Calculated properties

Crystal	Symmetry	Theory	Remark	Formation enthalpy [eV atom⁻¹]
Ba3Ti2Te6	I4/mmm	DFT-r2SCAN	doubtful: the cell isn't fully relaxed	-1.4
V<sub>2</sub>MgI<sub>6</sub>	C2/m	r2SCAN+D3(BJ)	-	-1.2
Al<sub>4</sub>PtCuTa<sub>4</sub>	Amm2	DFT-r2SCAN	-	-0.4
BeHg2S3	Imm2	DFT (LDA)	doubtful: it includes the strain energy of another functional's geometry	-0.5
Li<sub>3</sub>OI	Pm-3m	WC	-	-1.6
SnAl<sub>4</sub>	I4/m	RPA@r2SCAN	-	0.1
Cu<sub>2</sub>NiRh	Pmm2	DFT-PBEsol	-	0.1
Pt<sub>3</sub>SrSi<sub>2</sub>	P6/mmm	revTPSS	-	-0.8
Mo3Bi	Pm-3n	DFT (LDA)	-	0.5
Pt<sub>2</sub>ScLa	Amm2	optB86b-vdW	doubtful: it includes the strain energy of another functional's geometry	-1.1
InNiAu	F-43m	DFT-HSE06	-	0.1
P<sub>4</sub>SeTe<sub>5</sub>	C2/m	DFT-r2SCAN	-	0.2